Simulation summary

formula; space group; case; functional; result
Zr3MoN6; Cmc21; (110) facet; r2SCAN meta-GGA; ionization potential 5.42 eV
MgPtO3; R-3; -; HSE06 hybrid DFT; calculated minimum direct energy gap 3.95 eV
Sr3CrN3; P63/m; (10-10) facet, spin-unpolarized; r2SCAN meta-GGA; work function Φ 2.61 eV
Sc31VAg32; Im-3m; -; r2SCAN meta-GGA; "shear modulus 31 GPa; Young's modulus E 83 GPa"
LiCa4Ag3; Pmm2; -; DFT (PBEsol); B0 33 GPa
Ni2Os; Immm; -; r2SCAN meta-GGA; B0 289 GPa
ZnScGaO4; Imma; -; HSE06 hybrid DFT; magnetization M 0.00 μB per atom
gamma-Nb4N3; I4/mmm; -; DFT-LDA; "shear modulus 161 GPa; Young's modulus E 414 GPa"
HfTaN3; Pnma; vanadium on the hafnium site; r²SCAN, against HSE06's band edges; "EC − ED 0.29 eV; deepest defect level measured from the nearest band edge 0.24 eV"
CdZnS2; P-4m2; -; HSE06 hybrid DFT; "calculated minimum direct energy gap 2.55 eV; calculated Eg (with SOC) 2.53 eV"
Tl2BaO2; R-3m; -; r²SCAN+U+rVV10; "volumetric mass density 8.63 g cm⁻³; decomposition energy ΔEd (compound minus competing phases) 28 meV per atom"
NiZn3; I4/mmm; -; r2SCAN meta-GGA; magnetization M 0.00 μB per atom
Pm2SCl2; R-3m; -; rev-vdW-DF2; enthalpy of formation -2.23 eV/atom
Sc8FeCu2; C2/m; -; r2SCAN meta-GGA; volume 20.0 Å³ per atom
Zr4PtCu; I422; -; r2SCAN meta-GGA; B0 131 GPa
Sr2Eu2In2N; I41/amd; -; r²SCAN+rVV10; B0 41 GPa